Computed values

hybrid DFT (HSE06) run on Cd2GeO6Si [No. 146] finished: mixing energy relative to CdSiO3 and CdGeO3 in the R-3 structure = 5.064 meV atom⁻¹